First-principles data

At the r²SCAN level, a Ga atom (bonded to 5 O at 1.87 to 2.04 Å) in a-InGaO (In:Ga = 2:1) (melt-quench model no. 4, without defects) (remark: such values missed their lab check; a learned potential made the glass) shows a quadrupole coupling C_Q of ⁷¹Ga of 14.6 MHz and a field-gradient asymmetry η of 0.69.

At the HSE06 on r²SCAN geometries level, a Ga atom (with a share of the trapped electrons; neighbours O at 1.84, 1.90 and 1.93 Å; nearest metal Ga at 2.64 Å; 1.62 Å from the defect) at an O vacancy (charge 0; the missing O was bonded to 1 In and 3 Ga; nearest metals Ga at 1.6 Å, Ga at 1.7 Å, Ga at 2.3 Å, In at 2.7 Å and Ga at 3.2 Å) in a-InGaO (In:Ga = 1:2) (remark: such values missed their lab check; a learned potential made the glass) shows a quadrupole coupling C_Q of ⁷¹Ga of -13.7 MHz and a field-gradient asymmetry η of 0.65.

According to LAK on r²SCAN geometries, a Ga atom (neighbours O at 1.83, 1.84, 1.85 and 1.88 Å; nearest metal Zn at 3.09 Å; 2.07 Å from the defect) at an O vacancy (charge +2; the missing O was bonded to 3 Ga; nearest metals Ga at 2.1 Å, Ga at 2.1 Å, Ga at 2.6 Å, Ga at 2.8 Å and Zn at 2.9 Å) in a-GaZnO (Ga:Zn = 2:1) (remark: such values missed their lab check; a learned potential made the glass) has a quadrupole coupling C_Q of ⁷¹Ga of 16.4 MHz and a field-gradient asymmetry η of 0.53.

According to LAK on r²SCAN geometries, a Ga atom (bonded to 4 O; 2.95 Å from the defect) at an O vacancy holding two H (charge 0; as two H on metals; the missing O was bonded to 2 In and 1 Ga; nearest metals Ga at 1.8 Å, In at 2.1 Å, In at 2.5 Å, Ga at 3.0 Å and Zn at 3.0 Å) in amorphous phase of In-Ga-Zn-O with 2:3:1 cation stoichiometry (remark: such values missed their lab check; a learned potential made the glass; the sign means little, as η is near 1) has a quadrupole coupling C_Q of ⁷¹Ga of 6.6 MHz.

According to LAK on r²SCAN geometries, a Ga atom (with a share of the trapped electrons; neighbours O at 1.91, 1.94 and 1.94 Å; nearest metal Ga at 2.44 Å; 1.54 Å from the defect) at an O vacancy holding one H (charge -1; as H on metal; the missing O was bonded to 2 Ga and 1 Zn; nearest metals Ga at 1.5 Å, Ga at 1.7 Å, Zn at 2.1 Å, Zn at 3.2 Å and Zn at 3.4 Å) in amorphous phase of In-Ga-Zn-O with 1:1:2 cation stoichiometry (remark: such values missed their lab check; a learned potential made the glass; metals trap two of the electrons, and in HSE06 such forms are almost never as stable as charge +1) has a quadrupole coupling C_Q of ⁷¹Ga of -29.9 MHz and a field-gradient asymmetry η of 0.23.

At the HSE06 on r²SCAN geometries level, a Ga atom (bonded to 4 O at 1.81 to 1.86 Å) in amorphous phase of In-Ga-Zn-O with 2:1:3 cation stoichiometry (melt-quench model no. 7, without defects) (remark: such values missed their lab check; a learned potential made the glass) shows a quadrupole coupling C_Q of ⁷¹Ga of 10.1 MHz.

At the r²SCAN level, a Ga atom (bonded to 5 O at 1.85 to 2.02 Å) in a-GaZnO (Ga:Zn = 5:1) (melt-quench model no. 4, without defects) (remark: such values missed their lab check; a learned potential made the glass; the sign means little, as η is near 1) shows a quadrupole coupling C_Q of ⁷¹Ga of 11.5 MHz and a field-gradient asymmetry η of 0.90.

At the r²SCAN level, a Ga atom (bonded to 4 O; 3.07 Å from the defect) at interstitial H (charge -1; as H on metal; nearest metals Zn at 1.7 Å, Zn at 1.8 Å, Zn at 2.9 Å, Zn at 3.0 Å and Ga at 3.1 Å) in a-GaZnO (Ga:Zn = 1:5) (remark: such values missed their lab check; a learned potential made the glass; usually not the lowest form at this charge) shows a quadrupole coupling C_Q of ⁷¹Ga of -12.5 MHz and a field-gradient asymmetry η of 0.43.

According to HSE06 on r²SCAN geometries, a Ga atom (bonded to 4 O at 1.79 to 1.96 Å) in amorphous In-Ga-Zn oxide (In:Ga:Zn = 4:1:1) (defect-free, quenched sample 7) (remark: such values missed their lab check; a learned potential made the glass) has a quadrupole coupling C_Q of ⁷¹Ga of -34.6 MHz.

At the r²SCAN level, a Ga atom (bonded to 5 O; 2.61 Å from the defect) at an O vacancy (charge +2; the missing O was bonded to 3 In and 1 Ga; nearest metals In at 2.1 Å, In at 2.2 Å, In at 2.6 Å, Ga at 2.6 Å and In at 3.6 Å) in a-InGaO (In:Ga = 3:1) (remark: such values missed their lab check; a learned potential made the glass) shows a quadrupole coupling C_Q of ⁷¹Ga of -17.6 MHz and a field-gradient asymmetry η of 0.54.

At the HSE06 on r²SCAN geometries level, a Ga atom (bonded to 4 O at 1.84 to 1.86 Å) (the higher in coupling of 2 such) in amorphous Ga2O3 (melt-quench model no. 7, without defects) (remark: such values missed their lab check; a learned potential made the glass) shows a quadrupole coupling C_Q of ⁷¹Ga of 11.5 MHz.

At the LAK on r²SCAN geometries level, a Ga atom (bonded to 4 O; 3.74 Å from the defect) at an O vacancy with one H 2.0 Å away (charge -1; as H on metal; the missing O was bonded to 3 In; the metals nearest to the vacant site are In at 1.7 Å, In at 1.7 Å, In at 2.2 Å, Ga at 3.6 Å and Ga at 3.6 Å) in amorphous phase of In-Ga-Zn-O with 3:1:2 cation stoichiometry (remark: such values missed their lab check; a learned potential made the glass; metals trap two of the electrons, and in HSE06 such forms are almost never as stable as charge +1; the sign means little, as η is near 1) shows a quadrupole coupling C_Q of ⁷¹Ga of 11.5 MHz.

At the LAK on r²SCAN geometries level, a Ga atom (bonded to 4 O; 3.97 Å from the defect) at an O vacancy holding one H (charge -1; as H on metal; the missing O was bonded to 1 In and 2 Ga; nearest metals Ga at 1.9 Å, In at 2.0 Å, Ga at 2.5 Å, Zn at 2.7 Å and In at 3.1 Å) in amorphous phase of In-Ga-Zn-O with 1:2:1 cation stoichiometry (remark: such values missed their lab check; a learned potential made the glass; metals trap two of the electrons, and in HSE06 such forms are almost never as stable as charge +1; includes a lasting rearrangement of the glass; the sign means little, as η is near 1) shows a quadrupole coupling C_Q of ⁷¹Ga of -17.8 MHz.

At the r²SCAN level, a Ga atom (bonded to 5 O; to 6 O without the defect; 3.68 Å from the defect) at interstitial H (charge -1; as H on metal; nearest metals Ga at 1.7 Å, In at 2.1 Å, In at 2.1 Å, In at 2.9 Å and Ga at 3.2 Å) in amorphous phase of In-Ga-Zn-O with 3:2:1 cation stoichiometry (remark: such values missed their lab check; a learned potential made the glass; usually not the lowest form at this charge) shows a quadrupole coupling C_Q of ⁷¹Ga of -17.6 MHz and a field-gradient asymmetry η of 0.78.

According to HSE06 on r²SCAN geometries, a Ga atom (bonded to 4 O; 3.24 Å from the defect) at an O vacancy holding two H (charge +2; as one H on metal and a hydroxyl; the missing O was bonded to 3 Ga and 1 Zn; nearest metals Ga at 1.8 Å, Ga at 2.0 Å, Ga at 2.4 Å, Zn at 2.7 Å and Ga at 3.5 Å) in amorphous phase of In-Ga-Zn-O with 1:4:1 cation stoichiometry (remark: such values missed their lab check; a learned potential made the glass) has a quadrupole coupling C_Q of ⁷¹Ga of 9.4 MHz.

According to r²SCAN, a Ga atom (bonded to 5 O; 2.72 Å from the defect) at interstitial H (charge -1; as H on metal; nearest metals Ga at 1.5 Å, In at 2.2 Å, Ga at 2.7 Å, Ga at 3.1 Å and Ga at 3.2 Å) in a-InGaO (In:Ga = 1:5) (remark: such values missed their lab check; a learned potential made the glass; usually not the lowest form at this charge) has a quadrupole coupling C_Q of ⁷¹Ga of 28.2 MHz and a field-gradient asymmetry η of 0.88.